First-principles data

compound  space group  method  unit-cell edge length a [angstrom]  c [angstrom]  ρ [g/cc]  mean nearest-neighbour distance [angstrom]
TiPdAl  P63/mmc  DFT-r2SCAN  4.453  5.313  6.596  2.600